DFT results

* alpha-calcium difluoride, interstitial Zn (Zn$_{\mathrm{i}}$) diffusion, path: the lowest for long-range travel, charge 0: r2SCAN (remark: an unconfirmed saddle; it may have changed its form; not checked against measurements) E$_m$ at +2% biaxial (001) in-plane strain, most favourable orientation 0.923 eV, migration energy at +1% strain under uniaxial stress along [110], most favorable orientation 0.989 eV